DFT results

G0W0 from r²SCAN gives α-GeTe [R3m] (start: r²SCAN, carriers: holes) a minimum directional hole effective mass (G₀W₀) of 0.19 m_0, a G₀W₀ quasiparticle hole mass in the direction of largest mass of 0.25 m_0, an assured hole density-of-states effective mass (G0W0) of 0.81 m_0, a p-type Fermi surface complexity factor N_v*K* from G0W0 of 8.0 and an assured Fermi surface complexity factor for holes from G0W0 of 8.0.

G0W0 from r²SCAN predicts that Ca2SnTeO7 [Imma] (start: r²SCAN, carriers: holes) has a minimum directional hole effective mass (G₀W₀) of 1.23 m_0, a G₀W₀ quasiparticle hole mass in the direction of largest mass of 6.03 m_0, an assured hole density-of-states effective mass (G0W0) of 2.72 m_0, a p-type Fermi surface complexity factor N_v*K* from G0W0 of 2.4 and an assured Fermi surface complexity factor for holes from G0W0 of 2.2.

G0W0 from r²SCAN predicts that RuThP8 [P-31c] (start: r²SCAN, carriers: holes) has a minimum directional hole effective mass (G₀W₀) of 0.88 m_0, a G₀W₀ quasiparticle hole mass in the direction of largest mass of 1.25 m_0, an assured hole density-of-states effective mass (G0W0) of 3.12 m_0, a p-type Fermi surface complexity factor N_v*K* from G0W0 of 5.8 and an assured Fermi surface complexity factor for holes from G0W0 of 5.8.

G0W0 from r²SCAN gives Ca3YAlGeTe2O14 [C2/m] (start: r²SCAN, carriers: holes) a minimum directional hole effective mass (G₀W₀) of 1.01 m_0, a G₀W₀ quasiparticle hole mass in the direction of largest mass of 10.65 m_0, an assured hole density-of-states effective mass (G0W0) of 3.01 m_0, a p-type Fermi surface complexity factor N_v*K* from G0W0 of 2.6 and an assured Fermi surface complexity factor for holes from G0W0 of 2.4.